Simulation summary

Zr4PSe5 in C2/m, +2.4% biaxial strain in the (001) plane | r2SCAN meta-GGA | longest center-to-vertex distance in the Se coordination polyhedron: 2.864 angstrom | strain along the (001) plane normal: -1.382 %
HfSe3 in P21/m, no. 11, -0.75% strain applied along the [010] axis | HSE06+D3 | longest center-to-vertex distance in the Se coordination polyhedron: 2.857 angstrom | mean transverse normal strain: 0.153 %
NbMoWReSe8 in Pmm2, no. 25, under biaxial strain of -0.75% in the (010) plane | r²SCAN+D3(BJ) | longest center-to-vertex distance in the Se coordination polyhedron: 2.564 angstrom | strain along the (010) plane normal: 0.190 %